Simulation summary

Compound  Case  Theory  Remark  Result
3-atom Pt cluster on the Al(111) surface  most stable isomer lying flat on the surface  r2SCAN+rVV10  -  shortest Pt-Pt bond length in the cluster 2.79 angstrom; closest contact with a surface Al atom 2.33 angstrom; net Hirshfeld spin moment of the cluster 0.0 Bohr magnetons; E_adh (vs. isolated cluster at its as-adsorbed geometry, positive if bound) 15.24 eV
6-atom Pt cluster on the Co(0001) surface  most stable isomer lying flat on the surface  RPBE  -  shortest Pt-Pt bond length in the cluster 2.66 angstrom; closest contact with a surface Co atom 2.48 angstrom; total Bader charge of the cluster -1.85 e; net Hirshfeld spin moment of the cluster 2.7 Bohr magnetons; E_adh (vs. isolated cluster at its as-adsorbed geometry, positive if bound) 12.49 eV
3-atom Pt cluster on Ru(0001), with a full layer of H in fcc hollows  lowest-energy configuration found, surface reaction allowed  r2SCAN+rVV10  it reacts with the surface, and a lower structure may well be missing  shortest Pt-Pt bond length in the cluster 2.69 angstrom; closest contact with a surface H atom 1.65 angstrom; total Bader charge of the cluster -0.15 e; net Hirshfeld spin moment of the cluster 0.0 Bohr magnetons; E_adh (vs. isolated cluster at its as-adsorbed geometry, positive if bound) 10.28 eV
Pt_2 cluster adsorbed on a freestanding MoS₂ monolayer with a top-side S vacancy concentration of 1/16  most stable 3D or vertical isomer  r2SCAN+rVV10  -  shortest Pt-Pt bond length in the cluster 2.36 angstrom; closest contact with a surface S atom 2.36 angstrom; total Bader charge of the cluster -0.01 e; net Hirshfeld spin moment of the cluster 1.6 Bohr magnetons; E_adh (vs. isolated cluster at its as-adsorbed geometry, positive if bound) 2.30 eV